First-principles data

[r2SCAN+rVV10 with HSE06 band edges] K3BAs2 (C2/c), Si replacing B: emission bandwidth at 300 K for hole capture by a center of charge -1 = 0.41 eV
[HSE06] YAlO3 (Pnma), Eu on Y's site: emission bandwidth at 300 K for hole capture by a center of charge -1 = 0.69 eV
[r2SCAN with HSE06 band edges] Li2Mg2(SO4)3 (Pbcn), vacant Mg site: photoluminescence linewidth at 300 K for recombination of a conduction-band electron with the defect in charge state -1 = 0.99 eV
[r2SCAN with HSE06 band edges] sillenite-type Bi12GeO20, vanadium replacing Ge (remark: further charges may be stable): emission bandwidth at 300 K for hole capture by a center of charge 0 = 0.61 eV
[r2SCAN+rVV10 with HSE06 band edges] chalcostibite copper antimony disulphide (Pnma), Cu interstitial: emission bandwidth at 300 K for hole capture by a center of charge -1 = 0.30 eV
[DD-RSH-CAM] R-diniobium pentoxide (C2/m), vacant O site, crystallographic site 4i, (x, y, z) = (0.15, 0, 0.51) (remark: further charges may be stable): emission bandwidth at 300 K for hole capture by a center of charge +1 = 0.65 eV
[r2SCAN with HSE06 band edges] Cd3BeS4 (P-43m), N replacing S (remark: further charges may be stable): photoluminescence linewidth at 300 K for recombination of a conduction-band electron with the defect in charge state 0 = 0.32 eV
[r2SCAN with HSE06 band edges] CuPN2 (I-42d), vacant Cu site (remark: further charges may be stable): photoluminescence linewidth at 300 K for recombination of a conduction-band electron with the defect in charge state 0 = 0.38 eV
[r2SCAN+rVV10 with HSE06 band edges] scandium oxide chloride (Pmmn), F replacing O (remark: further charges may be stable): emission bandwidth at 300 K for hole capture by a center of charge 0 = 0.57 eV
[r2SCAN with HSE06 band edges] Sr2CuGaO3S (P4/nmm), N replacing O, Wyck. 4f, x/a = 0.75, y/b = 0.25, z/c = 0.29 (remark: further charges may be stable): photoluminescence linewidth at 300 K for recombination of a conduction-band electron with the defect in charge state 0 = 0.51 eV
[r2SCAN with HSE06 band edges] NaY(PO4)F (C2/m), S replacing F (remark: further charges may be stable): photoluminescence linewidth at 300 K for recombination of a conduction-band electron with the defect in charge state 0 = 0.75 eV
[r2SCAN with HSE06 band edges] SrBe2N2 (I4/mcm), Mn on Be's site (remark: further charges may be stable): emission bandwidth at 300 K for hole capture by a center of charge 0 = 0.58 eV
[r2SCAN with HSE06 band edges] Rb2Cu2TiS4 (P42/mcm), Ti antisite on the Cu site: emission bandwidth at 300 K for hole capture by a center of charge 0 = 0.29 eV
[r2SCAN+rVV10 with HSE06 band edges] Rb3Tl2I5 (C2/m), Te replacing I, Wyckoff position 2c at (0, 0, 0.5): photoluminescence linewidth at 300 K for recombination of a conduction-band electron with the defect in charge state 0 = 0.38 eV
[r2SCAN with HSE06 band edges] alpha-hafnium tungstate, Cl replacing O, 4a position with (x, y, z) = (0.48, 0.48, 0.48) (remark: further charges may be stable): emission bandwidth at 300 K for hole capture by a center of charge 0 = 0.68 eV
[r2SCAN+rVV10 with HSE06 band edges] PtP2S6 (C2), O on S's site, site 4c at 0.24 -0.0 0.76: emission bandwidth at 300 K for hole capture by a center of charge -1 = 0.38 eV